When a free-standing (100) slab of polar orthorhombic (Pca21) Hf0.5Zr0.5O2 with 6 cation layers (polar c axis, alternate Hf and Zr layers, 1 × 2 in-plane cell, bare surfaces, 2 Lu-for-Hf substitution and 1 O vacancy per 51 Å² cell, dopants in the outermost cation plane at the face that had the lower vacuum level before doping) is calculated with PBEsol on r2SCAN+rVV10 geometries (remark: not checked against measurements; the doped film is only metastable), the solution energy (taking up bixbyite Lu2O3 and giving off monoclinic HfO2) is 0.148 eV per Lu and the change on doping in the vacuum-level step (face with the higher vacuum level before doping minus face with the lower vacuum level before doping) is 0.65 eV.